DFT results

We ran r2SCAN on RbOsO4 (I41/a) and found that its computed smallest valence-to-conduction band separation at the same k-point is 0.66 eV.
When CaBe2AsP (P2/m) is calculated with diffusion Monte Carlo on cohesion (with LDA's fixed nodes, against r2SCAN), the cohesive energy correction ΔE_coh from diffusion quantum Monte Carlo is -0.30 eV per atom.
When orthorhombic Lu2WO6 (P2_12_12_1, no. 19) is calculated with HSE06, the net magnetization is 0.00 μB per atom.
We ran r2SCAN on Zr3Rh2PtSn3 (P-62m) and found that its crystal density is 9.79 g cm⁻³, its decomposition energy ΔEd (compound minus competing phases) is 140 meV/atom, its cohesive energy (E_coh) is 5.63 eV per atom and its DOS at the Fermi level is 0.73 per eV per atom.
We ran r2SCAN on monoclinic Y5Mo2O12 (C2/m, no. 12) and found that its crystal density is 5.56 g cm⁻³, its decomposition energy ΔEd (compound minus competing phases) is 35 meV/atom and its cohesive energy (E_coh) is 6.79 eV per atom.
We ran AFQMC on cohesion (with the RPA's size correction) on Li3SbO4 (P2/c) and found that its AFQMC atomization energy per atom is 4.38 eV per atom and its correlation share of E_coh is 42 %.
We ran r2SCAN+U+rVV10 on trigonal KNiCrF6 (P-31c, no. 163) and found that its crystal density is 3.30 g cm⁻³ and its decomposition energy ΔEd (compound minus competing phases) is 20 meV/atom.
When Cu2Ti2O5 (C2/m) is calculated with HSE06, the average volume per atom is 11.9 Å³/atom.
When trigonal CaGa2Al2As4 (P-3m1, no. 164) is calculated with PBE, the computed smallest valence-to-conduction band separation at the same k-point is 0.53 eV.
When tetragonal CaMnSi (P4/nmm, no. 129) is calculated with r2SCAN+rVV10, the crystal density is 3.32 g cm⁻³ and the cohesive energy (E_coh) is 4.03 eV per atom.
In experiments on TiO2 (P21/c), the density is 4.72 g/cm³ (akaogiite). In experiments on TiO2 (anatase, I41/amd), the smallest direct gap is 3.5 eV. When baddeleyite-type TiO2 (P2_1/c, no. 14) is calculated with r2SCANh, the computed smallest valence-to-conduction band separation at the same k-point is 3.67 eV, the crystal density is 4.61 g cm⁻³ and the decomposition energy ΔEd (compound minus competing phases) is 47 meV/atom.
When Ra2BiO3I (P21) is calculated with r2SCAN+rVV10, the average volume per atom is 25.9 Å³/atom.
We ran r2SCAN on MgNi3O4 (Pm-3m) and found that its elastic shear modulus is 112 GPa and its modulus of elasticity is 284 GPa.
When tetragonal LiLaCu2O4 (P4_2/mmc, no. 131) is calculated with r2SCAN, the formation energy from the elements is -1.87 eV per atom.
We ran PBE on orthorhombic PrNiGe (Pnma, no. 62) and found that its crystal density is 7.66 g cm⁻³, its decomposition energy ΔEd (compound minus competing phases) is 39 meV/atom and its DOS at the Fermi level is 0.95 per eV per atom.
We ran r2SCAN on NaHgBi (P4/nmm) and found that its formation energy from the elements is -0.22 eV per atom.